DFT results

Q: What does revTPSS give for trigonal Co<sub>2</sub>Si<sub>3</sub> in P-3m1?
A: The volume is 11.5 Å³/atom.

Task: estimate the MACE-MPA-0 (machine-learned potential) result for rhombohedral Rh<sub>3</sub>In<sub>4</sub> in R-3m.
Answer: shear modulus (Hill average) 47.71 GPa, Young's modulus (Hill average) 124.5 GPa, elastic constant C11 179.0 GPa, elastic constant C12 80.87 GPa, elastic constant C13 64.78 GPa and elastic constant C33 180.7 GPa

Q: What does MACE-MPA-0 (machine-learned potential) give for rhombohedral Sc<sub>2</sub>GeSb in R-3m?
A: The bulk modulus is 64 GPa.

Task: estimate the SCAN+rVV10 result for tetragonal Ba<sub>2</sub>Lu<sub>2</sub>O<sub>5</sub> in P4/mmm.
Answer: formation energy -3.45 eV/atom

Q: What does DFT (r2SCAN) give for AgAl3As2Te2 in P-4m2?
A: The lattice constant a is 4.140 Å, the lattice constant c is 12.41 Å, the density is 4.635 g/cm³ and the mean distance to the nearest neighbour is 2.555 Å.

Task: estimate the BEEF-vdW result for Ti2N in P-3m1 (on the lattice of Hf2N).
Answer: mean Fermi velocity 1.880 10⁵ m/s

Q: What does DFT (PBEsol) give for orthorhombic K<sub>3</sub>Br<sub>2</sub>Cl in Cmcm (remark: without LO-TO splitting)?
A: The highest zone-center phonon is 160 cm-1.

Q: What does DFT (PBEsol) give for hexagonal Ti<sub>4</sub>ZnInN<sub>2</sub> in P-6m2 (-3% strain along the [1-100] axis, no transverse cell relaxation)?
A: The lowest optical phonon at the zone centre (negative if imaginary) is 80.86 cm⁻¹.

Q: What does SCAN give for tetragonal Ru<sub>2</sub>SiP in P4/mmm?
A: The computed band gap is 0.00 eV.

Task: estimate the r²SCANh result for rhombohedral Cs<sub>4</sub>ZnP<sub>2</sub> in R-3m.
Answer: computed band gap 1.60 eV

Task: estimate the PET-MAD-S 1.6+D3(BJ) (machine-learned potential) result for trigonal BaCa<sub>2</sub>Sb<sub>2</sub> in P-3m1.
Answer: elastic constant C44 26.40 GPa, Poisson's ratio (Hill average) 0.246, longitudinal speed of sound in a polycrystal 3.804 km/s, transverse speed of sound in a polycrystal 2.208 km/s and elastic Debye temperature 216.5 K

Q: What does DFT (LDA) give for monoclinic Hf<sub>2</sub>PtSe<sub>3</sub>Te<sub>3</sub> in Cm (-3% strain along the [010] axis, no transverse cell relaxation) (remark: doubtful: the gap is so narrow that the bands may be crossed or inverted)?
A: The computed smallest direct gap is 0.104 eV.